BeZnS$_2$ [R3m], +1% uniaxial strain parallel to [0001]; PET-MAD-S 1.6 (machine-learned potential); E$_{strained}$ − E$_{unstrained}$ 0.841 meV per atom; uniaxial stress (+ tensile, − compressive) 1.597 GPa
zinc-blende gallium(III) arsenide [F-43m], uniaxial strain ∥ [001]: +3%, transverse dimensions constant; PBE; E$_{strained}$ − E$_{unstrained}$ 6.215 meV per atom; uniaxial stress (+ tensile, − compressive) 2.746 GPa
δ-HAlO$_2$ [Pmn2$_1$], ε$_{biax}$ = -1.5% in the (001) plane; MACE-MPA-0 (machine-learned potential); E$_{strained}$ − E$_{unstrained}$ 4.032 meV per atom; direction-averaged in-plane stress σ$_{ip}$ (positive for tension) -6.066 GPa
GaAlN$_2$ [P3m1], +3% biaxial strain in (0001), no Poisson relaxation; rSCAN; E$_{strained}$ − E$_{unstrained}$ 30.14 meV per atom; direction-averaged in-plane stress σ$_{ip}$ (positive for tension) 14.13 GPa
zinc-blende boron arsenide, +1.2% uniaxial strain parallel to [111]; PBE+D3; E$_{strained}$ − E$_{unstrained}$ 1.944 meV per atom; uniaxial stress (+ tensile, − compressive) 3.737 GPa
wurtzite gallium(III) nitride, ε$_{biax}$ = +0.75% in the (0001) plane; GFN1-xTB (tight binding); E$_{strained}$ − E$_{unstrained}$ 0.976 meV per atom; direction-averaged in-plane stress σ$_{ip}$ (positive for tension) 1.583 GPa
antifluorite Li2S [Fm-3m], +4.5% shear strain between [110] and [001]; PBE; E$_{strained}$ − E$_{unstrained}$ 3.269 meV per atom; shear stress τ 1.500 GPa
GaBAs$_2$ [R3m], ε$_{biax}$ = -0.75% in the (0001) plane; revPBE; E$_{strained}$ − E$_{unstrained}$ 1.251 meV per atom; direction-averaged in-plane stress σ$_{ip}$ (positive for tension) -1.365 GPa
lithium carbodiimide (Li$_2$CN$_2$) [I4/mmm], under +5.4% shear between [100] and [001]; WC; E$_{strained}$ − E$_{unstrained}$ 0.675 meV per atom; shear stress τ 0.340 GPa
magnesite (magnesium carbonate), +1.6% biaxial strain in (10-10), no Poisson relaxation; LDA; E$_{strained}$ − E$_{unstrained}$ 3.981 meV per atom; direction-averaged in-plane stress σ$_{ip}$ (positive for tension) 4.123 GPa
Ta [Im-3m], +1% biaxial strain in the (001) plane, other dimensions held; spline MEAM (force field); E$_{strained}$ − E$_{unstrained}$ 5.339 meV per atom; direction-averaged in-plane stress σ$_{ip}$ (positive for tension) 4.499 GPa
hexagonal lithium peroxide [P6$_3$/mmc], +3% biaxial strain in (11-20), no Poisson relaxation; AM05; E$_{strained}$ − E$_{unstrained}$ 6.994 meV per atom; direction-averaged in-plane stress σ$_{ip}$ (positive for tension) 4.400 GPa